Simulation summary

## one Al atom adsorbed on 4% biaxially tensile-strained free-standing pristine monolayer 1H-MoS₂
r²SCAN+rVV10 results
remark: not checked against measurements
barrier to pass through the sheet from where it lands: 2.02 eV

## thermal ALD of TiAl on Al-terminated γ-TiAl(110) from Ti(N(CH3)2)2Cl2, then Al(CH3)3, then H2, doses: 10 Pa for 2 s then 100 Pa for 10 s then 100 Pa for 10 s, with 5 s purges
a mean-field microkinetic model on RPBE//rev-vdW-DF2 (worse than guessing on published processes) results
remark: this model missed its lab check; growth from the precursor alone may be false; the model has no sink for the precursor's carbon, so any that stays limits growth; saturation is unsure, as dense layers rebuild the surface; no growth of TiAl, with solid TiC favoured; that may be false, as this functional puts deposition too far uphill; not yet steady
net Al growth per cycle (200 °C): 0.014 atoms/nm²
net Ti growth per cycle (200 °C): 0.00 atoms/nm²

## tetragonal (P42/nmc) ZrO2 with Ge on 6.25% of the cation sites and uncompensated vacancies on 1.56% of the O sites, stress-free, one quasi-random Zr30Ge2O63 cell
LDA results
remark: the same calculation in r2SCAN+rVV10 missed its lab check
mean static permittivity (at fixed strain): 36.3
lowest principal static permittivity (at fixed strain): 22.5
middle principal static permittivity (at fixed strain): 42.5
highest principal static permittivity (at fixed strain): 43.7

## unsupported (011) nanosheet comprising 8 cationic layers of m-ZrO₂ (P21/c), pristine surfaces, 2D lattice optimized, areas of the initial as-cut cell
HSE06 on r²SCAN+rVV10 geometries results
remark: not checked against measurements
surface energy (mean of both faces): 1.47 J/m²
energy relative to the bulk monoclinic (P21/c) phase: 434.3 meV per cation
magnitude of the difference between its faces' vacuum levels: 0.00 eV